Relaxed structures from a DFT study of Ta at the Σ7 (111) twist grain boundary in fcc Cu

They can include metastable forms and reference structures, such as a clean host or a free molecule. Learned potentials proposed many of the starting structures, and made any amorphous part.

A periodic cell (Cu272Ta), relaxed in r2SCAN with the first 42 atoms held:
273
Lattice="10.0342 5.7932 0 -10.0342 5.7932 0 0.9193 1.8469 27.0566" pbc="T T T"
Cu -2.649 2.04 0.041
Cu -4.966 2.892 0.038
Cu 1.723 2.892 0.038
Cu -0.711 3.716 0.015
Cu 5.978 3.716 0.015
Cu -7.898 6.226 0.034
Cu -1.209 6.226 0.034
Cu 5.481 6.226 0.034
Cu -5.994 7.833 0.041
Cu 0.696 7.833 0.041
Cu -1.621 8.685 0.038
Cu 2.634 9.509 0.015
Cu -0.296 1.278 0.087
Cu -3.052 4.601 0.088
Cu 3.637 4.601 0.088
Cu -5.489 5.315 0.107
Cu 1.201 5.315 0.107
Cu 7.89 5.315 0.107
Cu -3.64 7.071 0.087
Cu 3.049 7.071 0.087
Cu 0.293 10.394 0.088
Cu 1.228 2.668 24.914
Cu -2.705 5.989 24.91
Cu 3.984 5.988 24.91
Cu -4.551 7.746 24.891
Cu 2.138 7.746 24.891
Cu 8.828 7.746 24.891
Cu -2.117 8.461 24.914
Cu 4.572 8.461 24.914
Cu 0.64 11.782 24.91
Cu 3.565 3.552 24.982
Cu -0.69 4.374 24.962
Cu -5.063 5.232 24.956
Cu 1.626 5.232 24.956
Cu -6.964 6.836 24.963
Cu -0.274 6.836 24.963
Cu 6.415 6.836 24.963
Cu 0.22 9.345 24.982
Cu 6.91 9.345 24.982
Cu -4.034 10.167 24.962
Cu 2.655 10.167 24.962
Cu -1.718 11.024 24.956
Cu 2.633 1.78 2.118
Cu 0.25 2.624 2.11
Cu -2.138 3.427 2.106
Cu 4.551 3.429 2.107
Cu -4.521 4.259 2.131
Cu 2.168 4.258 2.132
Cu -6.939 5.091 2.112
Cu -0.249 5.089 2.111
Cu 6.44 5.091 2.112
Cu -9.314 5.935 2.128
Cu -2.627 5.936 2.126
Cu 4.064 5.936 2.127
Cu -5.021 6.744 2.132
Cu 1.669 6.744 2.131
Cu 8.357 6.743 2.132
Cu -0.711 7.574 2.115
Cu 5.978 7.572 2.118
Cu -3.094 8.419 2.109
Cu 3.597 8.418 2.11
Cu 1.208 9.221 2.106
Cu -1.176 10.052 2.132
Cu 1.2 1.502 4.18
Cu -1.188 2.324 4.178
Cu -3.574 3.148 4.179
Cu 3.116 3.148 4.18
Cu -5.968 3.983 4.179
Cu 0.722 3.981 4.179
Cu -1.672 4.806 4.171
Cu 5.019 4.807 4.176
Cu -4.057 5.635 4.186
Cu 2.634 5.635 4.184
Cu 9.323 5.636 4.186
Cu -6.449 6.46 4.181
Cu 0.24 6.458 4.175
Cu 6.929 6.459 4.182
Cu -2.143 7.296 4.174
Cu 4.546 7.294 4.18
Cu -4.532 8.121 4.178
Cu 2.16 8.118 4.177
Cu -0.228 8.943 4.18
Cu -2.623 9.777 4.178
Cu 1.675 10.6 4.176
Cu -0.234 1.213 6.242
Cu 1.676 2.867 6.241
Cu -0.717 3.696 6.231
Cu -3.104 4.521 6.24
Cu 3.587 4.521 6.24
Cu 1.199 5.348 6.24
Cu -5.492 5.351 6.244
Cu 7.888 5.351 6.243
Cu -7.881 6.178 6.24
Cu -1.192 6.177 6.232
Cu 5.498 6.178 6.242
Cu -3.577 7.01 6.232
Cu 3.111 7.006 6.241
Cu -5.969 7.832 6.242
Cu 0.722 7.827 6.231
Cu 7.409 7.83 6.242
Cu -1.668 8.662 6.238
Cu 5.02 8.66 6.24
Cu -4.059 9.492 6.24
Cu 2.631 9.49 6.239
Cu 0.243 10.316 6.241
Cu 0.236 2.59 8.295
Cu -2.154 3.41 8.301
Cu 4.542 3.409 8.305
Cu -4.54 4.234 8.303
Cu 2.154 4.231 8.303
Cu -6.925 5.068 8.304
Cu -0.236 5.065 8.293
Cu 6.458 5.072 8.305
Cu -2.625 5.897 8.287
Cu 4.065 5.89 8.299
Cu -5.006 6.724 8.296
Cu 1.678 6.716 8.298
Cu 8.369 6.726 8.306
Cu -7.402 7.546 8.305
Cu -0.712 7.544 8.29
Cu 5.972 7.548 8.306
Cu -3.105 8.384 8.297
Cu 3.579 8.379 8.302
Cu 1.192 9.196 8.292
Cu -1.19 10.031 8.302
Cu 0.72 11.687 8.301
Cu -1.665 4.788 10.345
Cu -4.044 5.599 10.343
Cu -2.156 7.273 10.342
Cu 1.185 1.476 10.367
Cu -1.206 2.318 10.369
Cu -3.593 3.118 10.378
Cu 3.102 3.113 10.376
Cu 0.713 3.964 10.359
Cu 5.029 4.783 10.353
Cu 2.631 5.588 10.358
Cu -6.432 6.441 10.378
Cu 0.253 6.435 10.357
Cu 6.947 6.447 10.371
Cu 4.524 7.271 10.352
Cu -4.531 8.104 10.37
Cu 2.141 8.08 10.363
Cu -0.249 8.892 10.355
Cu 4.063 9.749 10.367
Cu -2.622 9.756 10.367
Cu 1.679 10.564 10.361
Cu -0.713 11.392 10.358
Cu 1.633 2.918 12.444
Cu -0.682 3.705 12.443
Cu -3.018 4.454 12.409
Cu 3.651 4.463 12.41
Cu -5.412 5.282 12.432
Cu -1.192 6.21 12.366
Cu 5.497 6.21 12.371
Cu -3.611 6.921 12.398
Cu 3.073 6.895 12.409
Cu 9.699 6.976 12.4
Cu -1.748 8.62 12.447
Cu 2.649 9.4 12.424
Cu -4.016 9.518 12.45
Cu 0.224 10.212 12.383
Cu 7.9 5.326 12.458
Cu 1.2 5.351 12.453
Cu 0.704 7.817 12.468
Cu 7.369 7.832 12.475
Cu -5.91 7.854 12.461
Cu 4.963 8.63 12.457
Ta -7.879 6.187 12.594
Cu 0.304 1.655 14.633
Cu 2.634 2.415 14.598
Cu -1.737 3.266 14.583
Cu 0.691 4.104 14.571
Cu -3.659 4.982 14.624
Cu 3.036 4.989 14.629
Cu -5.538 6.579 14.58
Cu 1.191 6.608 14.588
Cu 7.885 6.597 14.587
Cu -3.088 7.456 14.636
Cu 3.61 7.476 14.631
Cu -0.712 8.214 14.59
Cu 5.978 8.219 14.604
Cu -5.085 9.066 14.589
Cu 1.591 9.095 14.588
Cu -2.64 9.886 14.567
Cu 4.01 9.911 14.553
Cu -0.273 10.792 14.62
Cu -1.23 5.701 14.659
Cu 5.466 5.702 14.66
Cu 2.12 11.486 14.97
Cu -0.27 3.02 16.667
Cu 2.124 3.837 16.668
Cu -2.186 4.646 16.685
Cu 4.501 4.648 16.682
Cu 0.229 5.482 16.672
Cu 6.924 5.48 16.666
Cu -4.071 6.324 16.682
Cu 2.61 6.335 16.681
Cu 9.306 6.323 16.686
Cu -1.689 7.134 16.684
Cu 5 7.138 16.683
Cu -5.995 7.96 16.679
Cu 0.689 7.955 16.677
Cu 7.393 7.957 16.673
Cu -3.618 8.806 16.664
Cu 3.073 8.82 16.669
Cu -1.23 9.609 16.657
Cu 5.474 9.609 16.66
Cu -6.41 5.475 16.778
Cu -8.387 7.177 16.778
Cu 1.121 10.402 16.803
Cu -3.123 3.542 18.744
Cu 3.557 3.551 18.746
Cu -0.738 4.384 18.746
Cu 5.951 4.38 18.737
Cu 1.655 5.219 18.744
Cu 4.041 6.036 18.742
Cu -0.262 6.856 18.747
Cu 6.434 6.859 18.739
Cu -4.562 7.689 18.742
Cu 2.127 7.697 18.743
Cu 8.823 7.693 18.743
Cu -2.183 8.513 18.737
Cu 4.519 8.52 18.74
Cu -1.689 10.995 18.74
Cu 1.166 2.749 18.768
Cu -5.008 5.201 18.775
Cu -2.642 6.031 18.75
Cu -6.944 6.865 18.783
Cu 0.193 9.32 18.785
Cu 2.611 10.169 18.781
Cu 0.692 11.83 18.786
Cu -1.692 3.269 20.812
Cu 0.699 4.114 20.816
Cu -3.594 4.922 20.824
Cu 3.086 4.93 20.812
Cu -1.217 5.752 20.816
Cu 5.473 5.752 20.806
Cu -5.517 6.585 20.822
Cu 1.168 6.591 20.812
Cu 7.859 6.584 20.804
Cu -3.132 7.408 20.804
Cu 3.562 7.412 20.802
Cu 10.251 7.415 20.818
Cu -7.433 8.244 20.826
Cu -0.753 8.232 20.825
Cu 5.949 8.237 20.812
Cu -5.041 9.064 20.807
Cu 1.647 9.062 20.824
Cu -2.649 9.896 20.805
Cu 4.048 9.896 20.821
Cu -0.262 10.719 20.827
Cu 2.128 11.544 20.836
Cu -0.245 3.005 22.865
Cu 2.137 3.836 22.892
Cu -2.161 4.634 22.888
Cu 4.526 4.636 22.883
Cu 0.217 5.483 22.881
Cu 6.906 5.481 22.874
Cu -4.09 6.309 22.866
Cu 2.598 6.312 22.862
Cu -8.385 7.12 22.876
Cu -1.699 7.117 22.872
Cu 4.994 7.119 22.866
Cu -6.008 7.965 22.885
Cu 0.678 7.963 22.886
Cu 7.371 7.962 22.881
Cu -3.592 8.795 22.86
Cu 3.099 8.794 22.865
Cu -1.212 9.625 22.891
Cu 5.483 9.623 22.892
Cu 1.18 10.427 22.895
Cu 3.564 11.273 22.886
Cu -0.748 12.105 22.866

A periodic cell (Cu272Ta), relaxed in r2SCAN with the first 42 atoms held:
273
Lattice="10.0342 5.7932 0 -10.0342 5.7932 0 0.9193 1.8469 27.0566" pbc="T T T"
Cu -2.649 2.04 0.041
Cu -4.966 2.892 0.038
Cu 1.723 2.892 0.038
Cu -0.711 3.716 0.015
Cu 5.978 3.716 0.015
Cu -7.898 6.226 0.034
Cu -1.209 6.226 0.034
Cu 5.481 6.226 0.034
Cu -5.994 7.833 0.041
Cu 0.696 7.833 0.041
Cu -1.621 8.685 0.038
Cu 2.634 9.509 0.015
Cu -0.296 1.278 0.087
Cu -3.052 4.601 0.088
Cu 3.637 4.601 0.088
Cu -5.489 5.315 0.107
Cu 1.201 5.315 0.107
Cu 7.89 5.315 0.107
Cu -3.64 7.071 0.087
Cu 3.049 7.071 0.087
Cu 0.293 10.394 0.088
Cu 1.228 2.668 24.914
Cu -2.705 5.989 24.91
Cu 3.984 5.988 24.91
Cu -4.551 7.746 24.891
Cu 2.138 7.746 24.891
Cu 8.828 7.746 24.891
Cu -2.117 8.461 24.914
Cu 4.572 8.461 24.914
Cu 0.64 11.782 24.91
Cu 3.565 3.552 24.982
Cu -0.69 4.374 24.962
Cu -5.063 5.232 24.956
Cu 1.626 5.232 24.956
Cu -6.964 6.836 24.963
Cu -0.274 6.836 24.963
Cu 6.415 6.836 24.963
Cu 0.22 9.345 24.982
Cu 6.91 9.345 24.982
Cu -4.034 10.167 24.962
Cu 2.655 10.167 24.962
Cu -1.718 11.024 24.956
Cu 2.633 1.782 2.115
Cu 0.249 2.626 2.107
Cu -2.139 3.428 2.106
Cu 4.552 3.43 2.106
Cu -4.52 4.259 2.132
Cu 2.168 4.26 2.133
Cu -6.938 5.09 2.111
Cu -0.251 5.09 2.112
Cu 6.441 5.092 2.115
Cu -9.315 5.936 2.126
Cu -2.625 5.938 2.127
Cu 4.065 5.936 2.131
Cu -5.02 6.745 2.129
Cu 1.669 6.742 2.131
Cu 8.357 6.743 2.132
Cu -0.71 7.573 2.116
Cu 5.978 7.573 2.121
Cu -3.093 8.42 2.111
Cu 3.597 8.417 2.11
Cu 1.208 9.22 2.103
Cu -1.175 10.052 2.132
Cu 1.198 1.504 4.171
Cu -1.19 2.327 4.176
Cu -3.575 3.151 4.185
Cu 3.116 3.152 4.179
Cu -5.966 3.982 4.177
Cu 0.719 3.983 4.176
Cu -1.674 4.809 4.172
Cu 5.021 4.808 4.181
Cu -4.054 5.639 4.185
Cu 2.634 5.635 4.19
Cu 9.322 5.636 4.184
Cu -6.447 6.463 4.172
Cu 0.241 6.458 4.178
Cu 6.93 6.461 4.188
Cu -2.141 7.298 4.178
Cu 4.545 7.296 4.187
Cu -4.529 8.122 4.176
Cu 2.159 8.115 4.175
Cu -0.227 8.941 4.178
Cu -2.621 9.779 4.183
Cu 1.675 10.598 4.167
Cu -0.238 1.217 6.232
Cu 1.674 2.871 6.232
Cu -0.724 3.704 6.232
Cu -3.105 4.527 6.246
Cu 3.588 4.522 6.248
Cu 1.198 5.346 6.243
Cu -5.488 5.353 6.233
Cu -7.881 6.179 6.217
Cu -1.191 6.178 6.237
Cu 5.498 6.179 6.249
Cu -3.569 7.015 6.236
Cu 3.11 7.005 6.249
Cu -5.963 7.836 6.233
Cu 0.721 7.823 6.237
Cu 7.409 7.835 6.249
Cu -1.664 8.664 6.244
Cu -4.056 9.494 6.246
Cu 2.631 9.486 6.23
Cu 0.243 10.312 6.231
Cu 7.889 5.353 6.252
Cu 5.021 8.663 6.251
Cu 0.217 2.609 8.271
Cu -2.16 3.417 8.315
Cu 4.543 3.41 8.312
Cu -4.539 4.241 8.311
Cu 2.15 4.231 8.308
Cu -6.92 5.065 8.27
Cu -0.238 5.073 8.306
Cu 6.458 5.071 8.315
Cu -2.62 5.898 8.304
Cu 4.064 5.893 8.31
Cu -4.985 6.731 8.279
Cu 1.678 6.712 8.31
Cu 8.367 6.729 8.314
Cu -0.716 7.544 8.306
Cu 5.973 7.548 8.317
Cu -7.401 7.552 8.271
Cu -3.1 8.388 8.312
Cu 3.58 8.38 8.31
Cu 1.189 9.181 8.283
Cu -1.188 10.03 8.308
Cu 0.714 11.684 8.265
Cu 1.147 1.518 10.25
Cu -6.384 6.45 10.272
Cu 1.67 10.539 10.272
Cu -1.206 2.313 10.393
Cu -3.594 3.118 10.387
Cu 3.098 3.103 10.383
Cu 0.712 3.967 10.374
Cu -1.663 4.788 10.368
Cu 5.026 4.785 10.369
Cu -4.049 5.598 10.37
Cu 2.634 5.586 10.368
Cu 0.255 6.441 10.378
Cu 6.949 6.443 10.386
Cu -2.16 7.275 10.366
Cu 4.527 7.275 10.368
Cu -4.536 8.107 10.392
Cu 2.148 8.087 10.383
Cu -0.247 8.902 10.381
Cu -2.618 9.759 10.379
Cu 4.06 9.758 10.374
Cu -0.705 11.392 10.361
Cu -7.879 6.222 12.081
Cu 3.641 4.445 12.421
Cu -3.057 4.465 12.418
Cu -1.192 6.214 12.392
Cu 5.503 6.215 12.391
Cu -3.629 6.93 12.422
Cu 3.066 6.925 12.413
Cu 9.79 6.915 12.421
Cu -4.034 9.484 12.448
Cu 0.33 10.264 12.413
Cu 1.615 2.821 12.456
Cu -0.69 3.695 12.462
Cu -5.511 5.335 12.477
Cu 1.222 5.303 12.463
Cu 7.913 5.316 12.465
Cu -5.999 7.799 12.498
Cu 0.716 7.813 12.478
Cu 7.417 7.825 12.483
Cu -1.713 8.649 12.463
Cu 4.971 8.646 12.457
Cu 2.655 9.498 12.457
Ta 2.129 11.517 14.454
Cu 2.63 2.507 14.628
Cu -1.769 3.292 14.598
Cu 0.683 4.094 14.582
Cu -3.638 4.988 14.647
Cu 3.046 5.015 14.635
Cu -5.437 6.629 14.623
Cu 1.171 6.557 14.598
Cu 7.873 6.583 14.594
Cu -3.045 7.462 14.646
Cu 3.622 7.453 14.643
Cu -0.704 8.199 14.609
Cu 5.998 8.181 14.603
Cu 1.61 8.995 14.601
Cu -5.09 9.076 14.589
Cu -2.688 9.876 14.575
Cu 4.102 9.852 14.591
Cu -0.36 10.724 14.64
Cu 0.198 1.7 14.668
Cu -1.226 5.701 14.684
Cu 5.462 5.702 14.678
Cu -0.272 3.028 16.694
Cu 2.117 3.839 16.687
Cu -2.18 4.645 16.709
Cu 4.499 4.648 16.699
Cu -6.454 5.478 16.675
Cu 0.228 5.484 16.694
Cu 6.923 5.473 16.681
Cu -4.068 6.319 16.707
Cu 2.607 6.33 16.691
Cu 9.299 6.317 16.689
Cu -8.378 7.147 16.689
Cu -1.69 7.131 16.708
Cu 5.005 7.136 16.699
Cu -5.995 7.964 16.686
Cu 0.69 7.955 16.693
Cu 7.392 7.957 16.684
Cu -3.618 8.802 16.674
Cu 3.078 8.806 16.676
Cu -1.229 9.601 16.68
Cu 5.481 9.608 16.681
Cu 1.161 10.44 16.682
Cu 5.949 4.379 18.747
Cu 6.433 6.855 18.749
Cu -4.563 7.692 18.749
Cu 2.13 7.695 18.75
Cu 8.821 7.689 18.749
Cu 4.517 8.519 18.747
Cu 2.608 10.173 18.748
Cu -1.688 10.996 18.747
Cu 0.698 11.825 18.75
Cu 1.17 2.731 18.759
Cu -3.128 3.543 18.757
Cu 3.556 3.548 18.754
Cu -0.735 4.381 18.761
Cu -5.029 5.204 18.759
Cu 1.656 5.212 18.755
Cu -2.648 6.029 18.765
Cu 4.041 6.036 18.753
Cu -6.95 6.858 18.75
Cu -0.26 6.861 18.76
Cu -2.178 8.517 18.75
Cu 0.212 9.336 18.76
Cu -1.695 3.268 20.817
Cu 0.7 4.107 20.822
Cu -3.601 4.923 20.827
Cu 3.087 4.927 20.818
Cu -1.216 5.751 20.821
Cu 5.472 5.75 20.813
Cu -5.521 6.585 20.812
Cu 1.169 6.587 20.815
Cu 7.859 6.585 20.811
Cu -3.129 7.41 20.81
Cu 3.561 7.41 20.809
Cu 10.252 7.409 20.808
Cu -7.432 8.238 20.817
Cu -0.746 8.238 20.825
Cu 5.946 8.236 20.816
Cu -5.039 9.063 20.816
Cu 1.65 9.065 20.815
Cu -2.647 9.898 20.812
Cu 4.043 9.896 20.812
Cu -0.258 10.72 20.816
Cu 2.128 11.543 20.814
Cu -0.245 3.001 22.864
Cu 2.137 3.832 22.891
Cu -2.162 4.634 22.891
Cu 4.527 4.636 22.887
Cu 0.217 5.482 22.883
Cu 6.906 5.481 22.878
Cu -4.093 6.31 22.866
Cu 2.598 6.31 22.867
Cu -8.385 7.118 22.87
Cu -1.698 7.117 22.873
Cu 4.993 7.118 22.869
Cu -6.01 7.963 22.884
Cu 0.681 7.964 22.884
Cu 7.37 7.962 22.884
Cu -3.591 8.796 22.865
Cu 3.099 8.796 22.864
Cu -1.209 9.626 22.89
Cu 5.479 9.624 22.89
Cu 1.181 10.429 22.887
Cu 3.561 11.274 22.879
Cu -0.747 12.103 22.865

A periodic cell (Cu272Ta), relaxed in r2SCAN with the first 42 atoms held:
273
Lattice="10.0342 5.7932 0 -10.0342 5.7932 0 0.9193 1.8469 27.0566" pbc="T T T"
Cu -2.649 2.04 0.041
Cu -4.966 2.892 0.038
Cu 1.723 2.892 0.038
Cu -0.711 3.716 0.015
Cu 5.978 3.716 0.015
Cu -7.898 6.226 0.034
Cu -1.209 6.226 0.034
Cu 5.481 6.226 0.034
Cu -5.994 7.833 0.041
Cu 0.696 7.833 0.041
Cu -1.621 8.685 0.038
Cu 2.634 9.509 0.015
Cu -0.296 1.278 0.087
Cu -3.052 4.601 0.088
Cu 3.637 4.601 0.088
Cu -5.489 5.315 0.107
Cu 1.201 5.315 0.107
Cu 7.89 5.315 0.107
Cu -3.64 7.071 0.087
Cu 3.049 7.071 0.087
Cu 0.293 10.394 0.088
Cu 1.228 2.668 24.914
Cu -2.705 5.989 24.91
Cu 3.984 5.988 24.91
Cu -4.551 7.746 24.891
Cu 2.138 7.746 24.891
Cu 8.828 7.746 24.891
Cu -2.117 8.461 24.914
Cu 4.572 8.461 24.914
Cu 0.64 11.782 24.91
Cu 3.565 3.552 24.982
Cu -0.69 4.374 24.962
Cu -5.063 5.232 24.956
Cu 1.626 5.232 24.956
Cu -6.964 6.836 24.963
Cu -0.274 6.836 24.963
Cu 6.415 6.836 24.963
Cu 0.22 9.345 24.982
Cu 6.91 9.345 24.982
Cu -4.034 10.167 24.962
Cu 2.655 10.167 24.962
Cu -1.718 11.024 24.956
Cu 2.639 1.787 2.117
Cu 0.257 2.633 2.107
Cu -2.134 3.436 2.106
Cu 4.557 3.435 2.108
Cu -4.517 4.267 2.133
Cu 2.174 4.265 2.133
Cu -6.935 5.097 2.113
Cu -0.245 5.098 2.113
Cu 6.443 5.098 2.113
Cu -9.31 5.942 2.126
Cu -2.621 5.943 2.127
Cu 4.069 5.943 2.127
Cu 1.673 6.75 2.131
Cu -5.016 6.751 2.13
Cu 8.361 6.751 2.128
Cu -0.707 7.58 2.118
Cu 5.983 7.581 2.119
Cu -3.089 8.425 2.109
Cu 3.6 8.426 2.108
Cu 1.21 9.228 2.107
Cu -1.172 10.058 2.133
Cu 1.209 1.514 4.174
Cu -1.176 2.34 4.17
Cu -3.565 3.165 4.18
Cu 3.126 3.163 4.181
Cu -5.959 3.997 4.179
Cu 0.732 3.998 4.178
Cu -1.661 4.821 4.175
Cu 5.028 4.82 4.177
Cu 2.643 5.649 4.186
Cu -4.047 5.651 4.186
Cu 9.33 5.652 4.18
Cu -6.439 6.474 4.18
Cu 0.25 6.475 4.18
Cu 6.938 6.474 4.18
Cu -2.137 7.308 4.18
Cu 4.553 7.309 4.178
Cu -4.521 8.132 4.178
Cu 2.167 8.132 4.176
Cu -0.222 8.955 4.181
Cu -2.615 9.79 4.178
Cu 1.683 10.612 4.176
Cu -0.221 1.236 6.235
Cu -2.606 2.063 6.231
Cu 1.69 2.885 6.232
Cu -0.699 3.718 6.237
Cu -3.089 4.544 6.242
Cu 3.6 4.542 6.243
Cu -5.477 5.371 6.243
Cu 1.213 5.372 6.243
Cu 7.899 5.371 6.242
Cu -7.868 6.197 6.237
Cu -1.178 6.199 6.238
Cu 5.509 6.199 6.238
Cu -3.566 7.028 6.245
Cu 3.123 7.028 6.24
Cu -5.953 7.851 6.243
Cu 0.735 7.853 6.242
Cu -1.658 8.68 6.242
Cu 5.034 8.683 6.239
Cu -4.047 9.509 6.241
Cu 2.643 9.51 6.237
Cu 0.25 10.337 6.231
Cu 0.258 2.614 8.296
Cu -2.128 3.442 8.3
Cu 4.553 3.436 8.308
Cu -4.516 4.26 8.303
Cu 2.167 4.255 8.293
Cu -6.904 5.093 8.3
Cu -0.214 5.099 8.302
Cu 6.468 5.096 8.302
Cu -2.605 5.924 8.299
Cu 4.08 5.921 8.297
Cu -4.993 6.746 8.309
Cu 1.695 6.751 8.305
Cu 8.386 6.754 8.294
Cu -7.384 7.57 8.3
Cu -0.696 7.577 8.304
Cu 6.001 7.577 8.287
Cu -3.094 8.407 8.306
Cu 3.601 8.407 8.299
Cu 1.206 9.238 8.291
Cu -1.181 10.055 8.3
Cu 0.733 11.714 8.287
Cu 1.205 1.508 10.344
Cu 1.695 10.624 10.34
Cu -0.694 11.423 10.347
Cu -1.172 2.341 10.366
Cu 3.117 3.135 10.371
Cu -3.549 3.151 10.365
Cu 0.736 3.983 10.361
Cu -1.635 4.821 10.354
Cu 5.041 4.817 10.36
Cu -4.033 5.625 10.358
Cu 2.65 5.622 10.362
Cu -6.412 6.465 10.373
Cu 0.277 6.474 10.372
Cu 6.984 6.476 10.352
Cu -2.138 7.308 10.353
Cu 4.565 7.308 10.351
Cu -4.528 8.133 10.379
Cu 2.16 8.143 10.37
Cu -0.232 8.95 10.37
Cu -2.613 9.786 10.37
Cu 4.087 9.784 10.365
Cu 1.637 2.885 12.447
Cu -0.697 3.697 12.446
Cu 3.652 4.437 12.417
Cu -2.995 4.524 12.41
Cu 5.597 6.211 12.363
Cu -7.86 6.282 12.384
Cu -1.175 6.257 12.385
Cu -3.601 6.969 12.394
Cu 9.777 6.969 12.388
Cu 5.064 8.713 12.433
Cu 2.672 9.594 12.423
Cu 0.329 10.311 12.4
Cu -5.435 5.343 12.464
Cu 1.174 5.31 12.457
Cu 7.963 5.327 12.455
Cu -5.943 7.818 12.475
Cu 7.433 7.847 12.472
Cu 0.677 7.885 12.464
Cu -1.726 8.682 12.455
Cu -4.027 9.516 12.453
Ta 3.1 6.987 12.568
Cu 0.249 1.627 14.642
Cu 2.618 2.387 14.594
Cu -1.763 3.245 14.588
Cu 0.668 4.057 14.576
Cu -3.685 4.941 14.63
Cu 3.002 4.965 14.644
Cu -5.525 6.571 14.596
Cu 1.164 6.569 14.593
Cu 7.854 6.569 14.584
Cu -3.095 7.432 14.643
Cu -0.728 8.183 14.602
Cu 5.954 8.163 14.606
Cu -5.104 9.044 14.587
Cu 1.623 9.015 14.571
Cu 4.018 9.846 14.56
Cu -2.673 9.873 14.566
Cu -0.326 10.731 14.631
Cu -1.255 5.667 14.66
Cu 5.403 5.69 14.652
Cu 2.095 11.454 14.652
Cu 3.61 7.446 14.909
Cu -0.284 2.986 16.672
Cu 2.103 3.785 16.675
Cu -2.209 4.617 16.69
Cu 4.487 4.624 16.7
Cu 0.204 5.447 16.68
Cu -6.475 5.464 16.67
Cu 6.907 5.451 16.665
Cu -4.097 6.296 16.681
Cu 9.283 6.295 16.681
Cu -8.391 7.108 16.686
Cu -1.699 7.106 16.685
Cu -6.009 7.945 16.675
Cu 0.684 7.936 16.679
Cu 7.379 7.934 16.68
Cu -3.629 8.785 16.663
Cu -1.235 9.584 16.662
Cu 5.444 9.579 16.668
Cu 1.14 10.42 16.686
Cu 2.574 6.276 16.756
Cu 5.031 7.096 16.785
Cu 3.047 8.824 16.763
Cu 1.156 2.7 18.747
Cu -3.145 3.524 18.75
Cu -0.758 4.354 18.749
Cu 5.944 4.361 18.744
Cu -5.049 5.188 18.743
Cu -2.663 6.011 18.746
Cu -6.959 6.847 18.744
Cu -0.271 6.837 18.748
Cu -4.572 7.675 18.738
Cu 8.81 7.67 18.745
Cu -2.185 8.496 18.734
Cu 0.205 9.322 18.746
Cu -1.695 10.974 18.739
Cu 0.683 11.811 18.75
Cu 3.545 3.529 18.752
Cu 1.631 5.174 18.764
Cu 4.028 6.008 18.783
Cu 6.442 6.832 18.778
Cu 2.112 7.673 18.774
Cu 4.506 8.501 18.774
Cu 2.588 10.176 18.773
Cu -1.707 3.253 20.816
Cu 0.685 4.087 20.815
Cu -3.612 4.913 20.815
Cu 3.075 4.911 20.828
Cu -1.228 5.736 20.81
Cu 5.467 5.735 20.823
Cu -5.527 6.575 20.808
Cu 1.158 6.57 20.82
Cu 7.86 6.567 20.818
Cu -3.137 7.398 20.8
Cu 3.553 7.397 20.826
Cu 10.241 7.397 20.81
Cu -7.441 8.228 20.815
Cu -0.752 8.225 20.809
Cu 5.94 8.224 20.825
Cu -5.047 9.051 20.809
Cu 1.641 9.052 20.823
Cu -2.651 9.882 20.807
Cu 4.035 9.887 20.819
Cu -0.263 10.706 20.813
Cu 2.119 11.54 20.821
Cu -0.252 2.994 22.865
Cu 2.129 3.825 22.891
Cu -2.168 4.628 22.886
Cu 4.522 4.626 22.889
Cu 0.21 5.473 22.88
Cu 6.904 5.472 22.879
Cu -4.095 6.304 22.863
Cu 2.592 6.303 22.872
Cu -8.39 7.115 22.871
Cu -1.701 7.112 22.866
Cu 4.991 7.11 22.875
Cu -6.013 7.958 22.881
Cu 0.674 7.957 22.885
Cu 7.366 7.954 22.886
Cu -3.595 8.788 22.86
Cu 3.095 8.79 22.87
Cu -1.212 9.618 22.887
Cu 5.477 9.619 22.891
Cu 1.177 10.424 22.888
Cu 3.559 11.27 22.879
Cu -0.748 12.094 22.868
